| formula | case | theory | remark | result |
|---|---|---|---|---|
| SiCl4 on hydroxylated bixbyite In2O3(111) with 3.4 bridging OH per nm² | molecular adsorbate, areal density 0.56 nm⁻² | r2SCAN+rVV10 | partly dissociated, with a bond stretched by over 18%; at best metastable, as a reacted form is lower in r2SCAN+rVV10; a bond of the surface opens | adsorption-induced deformation energy of the surface 2.00 eV; E_def(adsorbate) 3.79 eV; adsorbate-surface interaction energy relative to the deformed fragments -7.30 eV; nonlocal correlation contribution to the adsorption energy (dispersion) -0.44 eV; ZPE change on adsorption 0.02 eV; highest-frequency harmonic mode of the adsorbate 917 cm-1 |
| Si(nPr)Cl3 adsorbed on TiN(111), with a full layer of O in the places of the next N, and H on one O in three | molecular adsorbate, areal density 1.08 nm⁻² | r2SCAN+rVV10 | an idealized termination | adsorption-induced deformation energy of the surface 0.01 eV; E_def(adsorbate) 0.02 eV; adsorbate-surface interaction energy relative to the deformed fragments -0.77 eV; nonlocal correlation contribution to the adsorption energy (dispersion) -0.50 eV |
| AlMe3 adsorbed on Si(111), with one OH on each top Si atom | coverage 0.87 per nm², intact | r2SCAN+rVV10 | an idealized termination | adsorption-induced deformation energy of the surface 0.39 eV; E_def(adsorbate) 0.33 eV; adsorbate-surface interaction energy relative to the deformed fragments -1.89 eV; nonlocal correlation contribution to the adsorption energy (dispersion) -0.33 eV |
| EtCOOH adsorbed on Co(0001), with a full layer of H in fcc hollows | coverage 1.19 per nm², intact | r2SCAN+rVV10 | - | adsorption-induced deformation energy of the surface 0.00 eV; E_def(adsorbate) 0.00 eV; adsorbate-surface interaction energy relative to the deformed fragments -0.43 eV; nonlocal correlation contribution to the adsorption energy (dispersion) -0.31 eV |
| H2O on O-precovered Ir(111) (quarter monolayer, fcc hollows, 2×2 periodicity) | molecular adsorbate, areal density 0.98 nm⁻² | r2SCAN+rVV10 | - | adsorption-induced deformation energy of the surface 0.06 eV; E_def(adsorbate) 0.01 eV; adsorbate-surface interaction energy relative to the deformed fragments -0.97 eV; nonlocal correlation contribution to the adsorption energy (dispersion) -0.18 eV; ZPE change on adsorption 0.10 eV; highest-frequency harmonic mode of the adsorbate 3742 cm-1 |
| ZrI4 on clean Cu(111) | molecular adsorbate, areal density 1.14 nm⁻² | r2SCAN+rVV10 | - | adsorption-induced deformation energy of the surface 0.25 eV; E_def(adsorbate) 2.48 eV; adsorbate-surface interaction energy relative to the deformed fragments -5.74 eV; nonlocal correlation contribution to the adsorption energy (dispersion) -1.10 eV; ZPE change on adsorption 0.00 eV; highest-frequency harmonic mode of the adsorbate 284 cm-1 |
| SiH3(NEt2) adsorbed on Ru(0001), with a quarter layer of O in hcp hollows (2×2) | coverage 0.99 per nm², intact | r2SCAN+rVV10 | at best metastable, as a reacted form is lower in r2SCAN+rVV10 | adsorption-induced deformation energy of the surface 0.04 eV; E_def(adsorbate) 0.36 eV; adsorbate-surface interaction energy relative to the deformed fragments -1.90 eV; nonlocal correlation contribution to the adsorption energy (dispersion) -0.58 eV |
| HNEt2 adsorbed on bare cubic TaN(100), distorted | coverage 0.65 per nm², intact | r2SCAN+rVV10 | the thin slab distorts; the surface is metastable, as it has a lower form | adsorption-induced deformation energy of the surface 0.14 eV; E_def(adsorbate) 0.16 eV; adsorbate-surface interaction energy relative to the deformed fragments -1.90 eV; nonlocal correlation contribution to the adsorption energy (dispersion) -0.51 eV |